DFT results

| Compound | System | Theory | Remark | Result |
|---|---|---|---|---|
| H3PO4 attack on a TaO(OH)2-OTaO(OH)2 cluster representing Ta2O5 with Ta–O bond rupture in aqueous medium | 1 further explicit water, [etchant] = 1 M, path with the metal binding the incoming group first | ωB97M-V/C-PCM//B3LYP-D4 | this method missed its lab check; the change with temperature is unreliable; the metal has fewer neighbors than in many solids, so may react far more easily than its film; the metal may hold too few waters; ωB97M-V's barriers on metals are below measured ones; forms with a further bridge, which can be much lower, were left out | log10 of the reaction rate per bond in 1/s from the Eyring equation at 80 °C with 1 M etchant 1.1; log10 of the reaction rate per bond in 1/s from the Eyring equation at 160 °C with 1 M etchant 3.4 |
| hydroxylated (-111) surface of monoclinic ZrO2 with 4.5 bridging OH groups per nm² | C atom (bonded to 2 H and 2 C) of intact adsorbed Si(nPr)(OMe)3, θ = 0.75 nm⁻² | r2SCAN ΔSCF on r2SCAN+rVV10 geometries | its lab check passed, but had no case like this; a bond of the surface opens | EB(C 1s) (adsorbate-free surface E_vac = 0, calibrated to one experimental line) 290.18 eV |